According to r2SCAN, ZnRhCaGe2 in I-4m2, #119 has an elastic modulus c11 of 140 GPa, an elastic modulus c12 of 50.8 GPa, an elastic modulus c13 of 75.5 GPa, an elastic modulus c33 of 149 GPa, an elastic modulus c44 of 45.3 GPa and an elastic modulus c66 of 26.2 GPa.

According to r2SCAN, InPdLa2O6 in P21/c, #14 has a 5d-projected electron count per La site in the occupied bands of 1.1, a centre of gravity of the occupied La 5d states with respect to the top of the valence band of -3.64 eV, a 4f-projected electron count per La site in the occupied bands of 0.2, a centre of gravity of the occupied La 4f states with respect to the top of the valence band of -2.73 eV, a 4d-projected electron count per Pd site in the occupied bands of 8.2 and a centre of gravity of the occupied Pd 4d states with respect to the top of the valence band of -3.39 eV.